r2SCAN+U predicts that CsPuBr6 in R-3m has a net spin moment of 0.00 μB per atom.